Within DFT-PBEsol, a TaN(001)/a-HfO2/TaN(001) stack (interface number 2) (remark: one small model of the interface; the same calculation in HSE06 failed its lab check on electron barriers) is found to have an energy separation of the Fermi level above the oxide valence band maximum of 3.28 eV. Within DFT-PBEsol, a stack of monoclinic HfO2(010) between TiN(001) electrodes (interface number 2) (remark: one small model of the interface; the same calculation in HSE06 failed its lab check on electron barriers) is found to have an energy separation of the Fermi level above the oxide valence band maximum of 3.37 eV. a stack of amorphous HfO2 and amorphous SiO2 between TiN(001) electrodes with 1.7 more O per nm² (interface 2 (with the amorphous SiO2)) was studied in DFT-PBEsol (remark: one small model of the interface; the same calculation in HSE06 failed its lab check on electron barriers), where its energy separation of the Fermi level above the oxide valence band maximum equals 3.10 eV. a TiN(001)/a-ZrO2/TiN(001) stack (interface number 1) was studied in DFT-HSE06 (remark: one small model of the interface; this method failed its lab check on electron barriers), where its energy separation of the Fermi level above the oxide valence band maximum equals 4.07 eV. amorphous Al2O3 sandwiched between Mo(110) electrodes, with extra oxygen at an areal density of 6.2 atoms/nm² (interface number 1) was studied in DFT-HSE06 (remark: one small model of the interface; this method failed its lab check on electron barriers), where its energy separation of the Fermi level above the oxide valence band maximum equals 3.65 eV.